Computed values

NbMo2ReS8 (space group P3m1); rev-vdW-DF2; net moment 0.03 μB per atom
ordered PbSe0.5Te0.5 (space group P4mm); LDA; lowest optical phonon at the zone centre (negative if imaginary) -28.50 cm⁻¹
BaPbHf2O6 (space group Pmm2); GGA-PBE; mean electron mass 0.97 electron masses
Ti (space group Im-3m); MACE-MPA-0 (machine-learned potential) (remark: doubtful: the cell is unstable against strain in DFT); elastic constant C11 71.15 GPa; elastic constant C12 94.93 GPa; elastic constant C44 31.87 GPa
HgCdSeTe (space group I-4m2); r²SCAN; density 6.681 g/cm³; mean distance to the nearest neighbour 2.722 Å; lattice constant a 9.018 Å; lattice constant c 12.70 Å
TaVC2 (space group P4/mmm), constrained to the TaNbC2 lattice; optB88-vdW; elastic Debye temperature 602.4 K
ordered Si0.5Ge0.5 (space group P63mc), (11-20)-plane biaxial strain: -4.5%, cell clamped out of plane; GGA-PBEsol; energy relative to the unstrained cell 60.21 meV/atom; mean in-plane stress, positive in tension -10.81 GPa
Sr3Zr2TiO9 (space group Cmmm), [010]–[100] shear strain: +2.25%; r²SCAN+SOC; hole mass (harmonic mean over directions) 1.433 m_e